Hf₆PtAl₂ (space group No. 189)
functional: MVS
density of states within about 0.2 eV of the Fermi level: 0.602 states/eV per atom

BaIr2Ga5 (space group Immm)
functional: LDA
density of states within about 0.2 eV of the Fermi level: 0.423 states/eV per atom

TaMo₄Ni (space group No. 156)
functional: vdW-DF2
density of states within about 0.2 eV of the Fermi level: 1.136 states/eV per atom

Nb₄W₂CoCu (space group No. 166)
functional: HSE06
density of states within about 0.2 eV of the Fermi level: 0.502 states/eV per atom
spin polarisation near the Fermi level: 18.79 %
largest spin moment on one atom: 1.926 μB

Pd₄NiAgSn₂ (space group No. 47)
functional: MS1
density of states within about 0.2 eV of the Fermi level: 0.418 states/eV per atom

Pt₂ZnGe₂ (space group No. 164), P = 8 GPa
functional: rev-vdW-DF2
density of states within about 0.2 eV of the Fermi level: 0.405 states/eV per atom

A15 Nb₃Au, -1.5% isotropic strain within the (111) plane
functional: r²SCAN
density of states within about 0.2 eV of the Fermi level: 1.364 states/eV per atom
energy relative to the unstrained cell: 4.489 meV/atom
mean in-plane stress, positive in tension: -2.980 GPa

BiZnSbO (space group No. 129)
functional: mBEEF
density of states within about 0.2 eV of the Fermi level: 0.196 states/eV per atom

FePt₂Ni₃ (space group No. 47), P = 4 GPa
functional: r²SCAN
density of states within about 0.2 eV of the Fermi level: 0.824 states/eV per atom
spin polarisation near the Fermi level: -56.97 %
largest spin moment on one atom: 3.146 μB

V₂CrMo (space group No. 123)
functional: LDA
density of states within about 0.2 eV of the Fermi level: 0.847 states/eV per atom
mean Fermi velocity: 5.116 10⁵ m/s

CrCo₂Ge (space group No. 123), P = 6 GPa
functional: r²SCAN
density of states within about 0.2 eV of the Fermi level: 0.383 states/eV per atom
mean Fermi velocity: 3.145 10⁵ m/s
spin polarisation near the Fermi level: 93.00 %
largest spin moment on one atom: 2.142 μB

Ni5GeSi (space group P4/mmm), +2% biaxial strain in the (110) plane
functional: PBEsol
density of states within about 0.2 eV of the Fermi level: 0.270 states/eV per atom
energy relative to the unstrained cell: 9.351 meV/atom
mean in-plane stress, positive in tension: 6.488 GPa